Simulation summary

| Crystal | Space group | Case | Theory | Remark | Result | measured |
|---|---|---|---|---|---|---|
| CoCu4Al2 | I4mm, tetragonal | - | EAM (force field) | without LO-TO splitting | top optical phonon 287 cm-1 | - |
| Au3CuInBi | P3m1, trigonal | - | PET-OMat-S (machine-learned potential) | doubtful: it relaxed to a cell whose proportions differ from the given one's by over 8% | energy of formation -0.02 eV/atom | - |
| KLaHf2O6 | Amm2, orthorhombic | at p = 2.5 GPa | PBEsol | - | lattice constant a 8.189 Å; lattice constant b 5.718 Å; lattice constant c 5.734 Å; density 7.804 g/cm³; mean distance to the nearest neighbour 2.171 Å; shortest distance from K to its first shell of neighbours 2.842 Å | - |
| Sc4Mn2Fe2Si3Ge | Pm, monoclinic | -1.5% equibiaxial strain in (010) | PBEsol | - | density of states within about 0.4 eV of the Fermi level 0.818 states/eV per atom; spin polarisation near the Fermi level -19.54 %; largest spin moment on one atom 1.708 μB; energy relative to the unstrained cell 2.013 meV/atom; mean in-plane stress, positive in tension -1.202 GPa | - |
| LaIrSbO6 | P312, trigonal | (0001) plane strained biaxially by -4.5%, remaining dimensions unchanged | LDA (VWN) | - | computed band gap 0.00 eV | - |
| Pd2AuAgSn4 | P-3m1, trigonal | keeping the Pd2AuCuSn4 lattice | mBEEF | - | density of states within about 0.2 eV of the Fermi level 0.347 states/eV per atom | - |
| Ni4SnSiO8 | F-43m | spins tetrahedral | PBEsol | - | mean distance to the nearest neighbour 1.870 Å | - |
| Sn3Zn2SeTe4 | R3m | - | vdW-DF2 | - | computed band gap 0.00 eV | - |
| Mg2AsP7 | P1, triclinic | -2% [001] uniaxial strain | PET-OMAD-S (machine-learned potential) | - | volume 19.5 Å³/atom | - |
| Sc3RuRh2Ga3 | P-62m, hexagonal | - | SevenNet-l3i5 (machine-learned potential) | - | lowest optical phonon at the zone centre (negative if imaginary) 67.71 cm⁻¹ | - |
| cobalt monoxide (CoO) | P4_2/mmc, tetragonal | - | AM05 | - | density of states within about 0.2 eV of the Fermi level 1.187 states/eV per atom; mean Fermi velocity 1.479 10⁵ m/s; spin polarisation near the Fermi level -64.06 %; largest spin moment on one atom 0.516 μB | CoO (NaCl type): ordered moment = 3.8 μB (for Co, low temperature, type 2 structure, moment 11.5 deg from [001], neutron diffraction) |
| Mg2Au3Ag4 | C2/m, monoclinic | at p = 5 GPa | MS-PBEl | - | density of states within about 0.2 eV of the Fermi level 0.229 states/eV per atom | - |